crystal & space group & case & method & (0001) out-of-plane strain [%] \\
\hline
ordered In0.25Ga0.75Te & P3m1 & -2% biaxial strain in the (0001) plane & PBE+D3(BJ) & 1.113 \\
Ge2C3 & R3m & -2.25% biaxial strain in the (0001) plane & r2SCAN+rVV10 & -0.210 \\
GeBiSb3Te7 & P3m1 & +2% biaxial strain in the (0001) plane & rev-vdW-DF2 & -2.174 \\
LiBaP & P-62m & +0.8% biaxial strain in the (0001) plane & GGA-PBEsol & -0.597 \\
hexagonal Ge2Bi2Te5 & P-3m1 & -1.5% biaxial strain in the (0001) plane & r2SCAN+rVV10 & 1.480 \\
ordered Ga0.5Al0.5N & P3m1 & +1.5% biaxial strain in the (0001) plane & GGA-PBEsol & -0.785 \\
In2Al3N5 & R3m & -1% biaxial strain in the (0001) plane & GGA-PBEsol & 0.487 \\
InAl3N4 & P3m1 & -0.5% biaxial strain in the (0001) plane & GGA-PBEsol & 0.291 \\
YSc2In2N5 & R3m & +2% biaxial strain in the (0001) plane & GGA-PBEsol & -1.132 \\
Ge11C & P3m1 & +0.8% biaxial strain in the (0001) plane & r²SCAN & -0.289 \\
TaWCo6 & P-6m2 & +0.75% biaxial strain in the (0001) plane & LDA & -0.486 \\
Li2NbBiO6 & R3 & -1% biaxial strain in the (0001) plane & GGA-PBEsol & 0.013 \\